Computed values

Formula  Case  Method  Remark  Core-level Rh 3d5/2 binding energy (from the Fermi level, calibrated to one measured line) [eV]  Core-level Rh 3d5/2 binding-energy shift (relative to the substrate's own line) [eV]  Initial-state part of the Rh 3d5/2 shift (relative to the substrate's own line) [eV]  Final-state (screening) part of the Rh 3d5/2 shift (relative to the substrate's own line) [eV]
clean Rh(111)  surface Rh atom (bonded to 9 Rh, and to C and Co of the adsorbate; 0.2 Å above the adsorbate-free surface's top heavy atom; one of 2 alike) beside reacted Co(CO)3(NO) (split into C2CoNO3 (on Rh) and CO (on Rh)), 1.01 nm⁻² coverage  r2SCAN ΔSCF on r2SCAN+rVV10 geometries  its lab check passed, but had no case like this; other products may be lower  307.39  0.17  -0.10  0.27